compound & space group & system & theory & result \\
\hline
Ni$_2$AsI & R3m, #160 & at a pressure of 2 GPa & PBE & mean atomic volume 20.9 Å^3/atom \\
Sc$_2$Ge$_2$Te$_5$ & P-3m1, #164 & - & LDA & E$_f$ -0.71 eV per atom \\